Simulation summary

| crystal | space group | system | theory | 50% quantile of the κ_L-weighted phonon frequency distribution for a 100 nm grain size [cm-1] | 90% quantile of the κ_L-weighted phonon frequency distribution for a 100 nm grain size [cm-1] |
|---|---|---|---|---|---|
| KY2CuS4 | Cmcm, #63 | temp. 300 K | r²SCAN | 62 | 145 |
| Co3MnSe4 | P-43m, #215 | temp. 300 K | r²SCAN | 53 | 146 |
| GaS | C2/m | at 300 K | r2SCAN+rVV10 | 76 | 130 |
| Cs2Sr2BiSb | P4mm, #99 | temp. 300 K | r2SCAN+rVV10 | 36 | 122 |
| ZnMnCr4Se8 | F-43m, #216 | temp. 300 K | r²SCAN | 61 | 134 |
| LaTeF | P63/mmc, #194 | temp. 300 K | r²SCAN | 71 | 124 |
| Ca2YBiO6 | R3, #146 | temp. 600 K | r²SCAN | 71 | 178 |
| barium gallate | Cc, #9 | temp. 600 K | r²SCAN | 48 | 243 |
| Bi2Sn2Te5 | P-3m1 | at 300 K | r2SCAN+rVV10 | 36 | 96 |
| Mg3SeS2 | Cc, #9 | temp. 300 K | r²SCAN | 74 | 173 |
| scandium sesquiselenide | P21/m, #11 | temp. 600 K | r2SCAN+rVV10 | 55 | 145 |
| BaCo4Sb2O12 | I4/m, #87 | temp. 600 K | r2SCAN+U | 112 | 299 |